Simulation summary

1. ordered W0.5Mo0.5S0.5Se1.5 (space group No. 26), free-standing 2D crystal, 2-layer slab: DFT-LDA (remark: doubtful) VBM depth below vacuum 5.68 eV
2. ZnGeTe (space group P3m1): vdW-DF3-opt2 V/N 22.6 Å3/atom
3. Ti-Pt compound TiPt2, (010) thin film, around 8 angstroms thick, outermost platinum swapped out for palladium: r2SCAN meta-GGA (remark: doubtful) electronic DOS in a window of about ±0.2 eV centered on the Fermi energy 0.820 states/eV per atom
4. francium copper oxide FrCuO2 (space group No. 63): r2SCAN meta-GGA (remark: doubtful) electron effective mass m* 1.64 m0
5. Au7In6Sb2 (space group P-3m1): PET-OMAD-S (machine-learned potential) V/N 22.5 Å3/atom
6. V-In compound V2In (space group No. 139), (110)-oriented surface, slab thickness = 11.2 Å: r2SCAN meta-GGA E_vac − EF 4.53 eV
7. Al4In2N3P3 (space group No. 1), neutral In-on-Al antisite defect (site 1 of 4), supercell size: 24 atoms, reference: pure elements: PET-OMAD-S (machine-learned potential) defect formation energy 2.07 eV
8. PdTe2 (space group P-3m1), Se substituting for Te, 1 in 36: r2SCAN meta-GGA substitution energy E_sub 0.10 eV
9. tungsten nickel nitride W3Ni2N (space group No. 213), P at the N position, 1 out of 4: DFT (PBEsol) substitution energy E_sub 3.61 eV
10. gallium sulfide GaS (space group No. 58), (100)-oriented surface, slab thickness = 10.4 Å: DFT-LDA calculated band-gap energy 1.34 eV; vs experimental value: bulk GaS (β): band gap = 2.5 eV (indirect)
11. B4PAsSb2 (space group No. 160), Si at the As position, 1 out of 4: r2SCAN+D3(BJ)-ATM calculated largest gap near EF 0.552 eV, calculated HOMO-LUMO energy gap ΔEHL 0.000 eV
12. lithium thallium gallium fluoride LiTl2GaF6 (space group No. 164): HSE06 hybrid DFT calculated minimum direct band gap 6.196 eV
13. Sc-Ti-In compound Sc5TiIn6 (space group No. 71), (001)-oriented surface, slab thickness = 13.3 Å: DFT (PBEsol) magnetic moment per atom 0.18 μ_B/atom
14. In2Al2N3P (space group P3m1), (11-20) surface, 8.5 Å film: TM VBM depth below vacuum 4.61 eV
15. zirconium telluride ZrTe2 (space group No. 186): DFT-LDA electronic DOS in a window of about ±0.4 eV centered on the Fermi energy 0.356 states/eV per atom
16. Ni-Cu-Al compound NiCu2Al3 (space group No. 123): PET-OMat-S (machine-learned potential) heat of formation -0.35 eV/atom